DFT results

Q: What does HSE06+D3 give for Cd5S4Br2 (P-4m2)?
A: The net magnetic moment is 0.00 μB per atom.

Task: estimate the r²SCAN result for NaLiMnSe2 (P3m1).
Answer: net magnetic moment 0.00 μB per atom